First-principles data

compound & case & method & remark & solute trapping energy at the most stable trap site relative to an interstitial site in bulk Cu, negative if trapped [eV] \\
\hline
Cu(N) Σ11 (332)/[1-10] symmetric tilt grain boundary, fcc Cu host with N at the boundary & one solute atom per 1.20 nm² & RPBE & the same calculation in r2SCAN missed its lab check & -0.50 \\